First-principles data

PdS6F2 in C2/m, No. 12 by r2SCAN+rVV10 → mean distance from the Pd site to its 2 nearest neighbours 1.954 Å